DFT results

orthorhombic BeTe2Zn in Pmn21 / r²SCAN / length of lattice vector a: 4.154 angstrom / unit-cell edge length b: 8.334 angstrom / lattice parameter c: 5.886 angstrom
rhombohedral NiO6Pb2Pt in R3, Fe_Pb defect (site 2 of 2), 1 in 6 / r²SCAN (remark: not the ground state) / length of lattice vector a: 5.516 angstrom / lattice parameter c: 13.70 angstrom / average distance from the impurity site to the 6 nearest atoms: 2.099 angstrom / volume change per atom: -3.354 %
triclinic Nb4Pt5Sn5 in P1 / r²SCAN / length of lattice vector a: 6.246 angstrom / unit-cell edge length b: 7.620 angstrom / lattice parameter c: 7.620 angstrom
rhombohedral SSeTe2Zn4 in R3m / HSE06 / length of lattice vector a: 4.147 angstrom / lattice parameter c: 40.59 angstrom
tetragonal CuFe3Rh4 in P4/mmm, Cd_Cu defect, 1 in 4 / PBEsol / length of lattice vector a: 4.199 angstrom / lattice parameter c: 5.958 angstrom / average distance from the impurity site to the 8 nearest atoms: 2.648 angstrom / volume change per atom: 1.887 %
cubic CoRuV6 in Pm-3 / r²SCAN / length of lattice vector a: 4.685 angstrom
CsRbBi2S4 in C2 / r²SCAN / length of lattice vector a: 9.256 angstrom / unit-cell edge length b: 10.07 angstrom / lattice parameter c: 7.200 angstrom / mass density: 4.391 g cm⁻³ / ⟨d_NN⟩: 2.768 angstrom / conventional unit cell angle β: 120.5 degrees
tetragonal IrMg3Y4 in P4/mmm, Sc_Y defect (14-fold site), 1 in 16 / r²SCAN / length of lattice vector a: 3.593 angstrom / lattice parameter c: 15.64 angstrom / average distance from the impurity site to the 14 nearest atoms: 3.433 angstrom / volume change per atom: -0.900 %